DFT results

Task: estimate the r2SCAN+rVV10 result for vacancy-compensated Ba-doped Pca2₁ Hf₀.₅Zr₀.₅O₂, Ba on 3.12% of cation sites and vacancies on 1.56% of O sites (coherent with the (001) plane of the polar phase at +2% biaxial strain, in its own most stable orientation, one SQS supercell (Zr₁₆Hf₁₅BaO₆₃)).
Answer: ECN of Ba 6.9, mean Ba bond length 2.609 Å, ECN of Hf 6.5, mean Hf bond length 2.134 Å, ECN of Zr 6.5 and mean Zr bond length 2.149 Å